compound; space group; theory; remark; E_mix (ref. LaInO3 and BiInO3, both Pnma) [meV per atom]
In2BiLaO6; No. 31; AM05; doubtful: it includes the strain energy of another functional's geometry; 3.467